Simulation summary

GGA-PBEsol run on Hf2MnRh [P4/mmm, tetragonal] finished: bulk modulus K = 192 GPa
GGA-PBEsol run on VGaF6 [R-3] finished: bulk modulus K = 33 GPa
MACE-MPA-0 (machine-learned potential) run on Pd5AlGe [P4/mmm, tetragonal] finished: bulk modulus K = 154 GPa
GGA-PBEsol run on ZnBi2TiO6 [R3, rhombohedral] finished: bulk modulus K = 103 GPa
GGA-PBEsol run on SrMg2PtZn [I4mm, tetragonal] finished: bulk modulus K = 51 GPa
MACE-MPA-0 (machine-learned potential) run on ordered AlP0.4As0.4Sb0.2 [R3m, rhombohedral] finished: bulk modulus K = 80 GPa
GGA-PBEsol run on ordered InAs0.2Sb0.8 [Cm, monoclinic] finished: bulk modulus K = 45 GPa
GGA-PBEsol run on ordered Cd0.5Hg0.25Zn0.25Te [P-4m2, tetragonal] finished: bulk modulus K = 43 GPa
PET-MAD-S 1.6 (machine-learned potential) run on SrCu2 [I41/amd] finished: bulk modulus K = 55 GPa
GGA-PBEsol run on Au4Cd2Sn3BiSb2 [I-42m] finished: bulk modulus K = 79 GPa
MACE-MPA-0 (machine-learned potential) run on CaLaPdZn [F-43m, cubic] finished: bulk modulus K = 47 GPa
PET-MAD-S 1.6 (machine-learned potential) run on IrCu3 [Pmm2, orthorhombic] finished: bulk modulus K = 184 GPa